According to DFT-PBE, CuPt-ordered GaSb₀.₅As₀.₅ has a ΔHf of -0.23 eV atom⁻¹. At the DFT-PBEsol level, In2AlGaSb4 in Pm (1 + 1 superlattice) shows a ΔHf of -0.07 eV atom⁻¹. According to DFT-PBEsol, Pt₃PdSi₂Ge₂ in P1 (superlattice with 2/2 periodicity) has a ΔHf of -0.62 eV atom⁻¹. According to PET-MAD-S 1.6+D3(BJ) (machine-learned potential), the magnesium zinc cadmium telluride Mg₂ZnCdTe₄ in P4̄m2 (superlattice with 2/2 periodicity) has a ΔHf of -0.80 eV atom⁻¹. At the DFT-PBE level, the Mo-Al-Ir compound Mo₆AlIr in Pm3̄ (superlattice with 1/1 periodicity) shows a ΔHf of -0.17 eV atom⁻¹. At the DFT-PBEsol level, In2Ga2Sb3P in Cmm2 (1 + 1 superlattice) (remark: doubtful: it includes the strain energy of another functional's geometry) shows a ΔHf of -0.09 eV atom⁻¹. At the PET-OMat-S (machine-learned potential) level, the molybdenum nitride MoN in P6₃/mmc shows a ΔHf of -0.48 eV atom⁻¹. Experiment gives MoN (phase not stated) a formation enthalpy of -70 kJ/mol. At the DFT-PBEsol level, Ti₂Zr₂SiGe in C2/m (superlattice with 2/2 periodicity) shows a ΔHf of -0.70 eV atom⁻¹. At the SevenNet-0 (machine-learned potential) level, HfTiCO in R3m shows a ΔHf of -1.80 eV atom⁻¹. At the DFT (r2SCAN) level, Ga₄PAsSb₂ in Cm shows a ΔHf of -0.30 eV atom⁻¹. At the DFT-PBEsol level, Zn₂AlInP₂S₂ in R3m (superlattice with 2/2 periodicity) shows a ΔHf of -0.56 eV atom⁻¹. At the DFT-PBE level, CoRh in P4/nmm (4 + 4 superlattice) shows a ΔHf of 0.04 eV atom⁻¹. According to PW91, Cs2CdPbF6 in R-3m (2 + 2 superlattice) (remark: doubtful: it includes the strain energy of another functional's geometry) has a ΔHf of -2.49 eV atom⁻¹. At the LAK level, the lanthanum rhodium arsenide LaRhAs in I4₁md (remark: doubtful: it includes the strain energy of another functional's geometry) shows a ΔHf of -1.24 eV atom⁻¹. According to revPBE, MgCdSe2 in I-42d has a ΔHf of -0.96 eV atom⁻¹. At the PBE+D3(BJ) level, an isolated sheet of thallium oxide Tl₂O shows a ΔHf of -0.47 eV atom⁻¹. At the SCAN level, Al2AsP in Pmmn (4 + 4 superlattice) (remark: doubtful: it includes the strain energy of another functional's geometry) shows a ΔHf of -0.32 eV atom⁻¹. At the DFT-PBE level, HfZrTi2Si4 in P-1 (2 + 2 superlattice) (remark: doubtful: it includes the strain energy of another functional's geometry) shows a ΔHf of -0.81 eV atom⁻¹. According to DFT-PBE, the potassium platinum carbide K₂PtC₂ in P3̄m1 (remark: doubtful: it includes the strain energy of another functional's geometry) has a ΔHf of -0.14 eV atom⁻¹. According to DFT (LDA), the Nb-W compound NbW₃ in R3̄m has a ΔHf of -0.07 eV atom⁻¹. At the DFT-PBEsol level, Au2CuPdIn3Sn in Pmm2 (1 + 1 superlattice) (remark: doubtful: it includes the strain energy of another functional's geometry) shows a ΔHf of -0.22 eV atom⁻¹. According to PET-OMat-S+D3(BJ) (machine-learned potential), an isolated sheet of BiAsSe₂Te has a ΔHf of -0.16 eV atom⁻¹. According to r2SCAN+rVV10, a sheet of In2SeS (remark: doubtful: it includes the strain energy of another functional's geometry) has a ΔHf of -0.64 eV atom⁻¹. At the SevenNet-0 (machine-learned potential) level, the zirconium tungsten nitride ZrWN₂ in P3̄m1 shows a ΔHf of -0.82 eV atom⁻¹.